Computed values

According to transition-state theory on HSE06-D3(BJ)//r2SCAN+rVV10, the reaction SiCl4 → SiCl3* + Cl* (dissociative adsorption) on bare Ge(100), with buckled dimers (p(2×2)) (1.28 nm² cell) (remark: r2SCAN+rVV10 missed its lab check on barriers) has a log rate (base 10, s⁻¹ per free site) with the gas at 1 Torr as the initial state, at 100 °C of 3.3, a log rate (base 10, s⁻¹ per free site) with the gas at 1 Torr as the initial state, at 200 °C of 2.9, a log rate (base 10, s⁻¹ per free site) with the gas at 1 Torr as the initial state, at 300 °C of 2.7, a log rate (base 10, s⁻¹ per free site) with the gas at 1 Torr as the initial state, at 400 °C of 2.5, a log10 of the rate constant in s⁻¹ from the adsorbed state at 100 °C of 6.4 and a log10 of the rate constant in s⁻¹ from the adsorbed state at 200 °C of 7.6.

According to transition-state theory on rev-vdW-DF2//r2SCAN+rVV10, the etch step (*O)3SiF + CH3F(g) → (*O)2SiF2 + *OCH3 (CH3F breaking the Si-O back bond) on amorphous SiO$_{2}$ with a surface F coverage of 4.1 nm⁻² (at the Si that starts bonded to F at 1.56, O at 1.61, O at 1.62 and O at 1.64 Å, whose 1.61 Å bond breaks, 1.45 nm² cell) (remark: r2SCAN+rVV10 missed its lab check on barriers; one patch of a glass that a learned potential made; one site of one small amorphous model; other bonds change too; the surface is metastable, as it has a lower form) has a log10 of the rate of passage through the TS in s⁻¹ per free site from the gas-phase reactant at 1 Torr and 25 °C of -35.6, a log10 of the rate of passage through the TS in s⁻¹ per free site from the gas-phase reactant at 1 Torr and 250 °C of -19.5, a log10 of the rate of passage through the TS in s⁻¹ per free site from the gas-phase reactant at 1 Torr and 600 °C of -10.6, a log10 of the rate constant in s⁻¹ for reaction from the adsorbed state at 25 °C of -29.9, a log10 of the rate constant in s⁻¹ for reaction from the adsorbed state at 250 °C of -12.0 and a log10 of the rate constant in s⁻¹ for reaction from the adsorbed state at 600 °C of -2.4.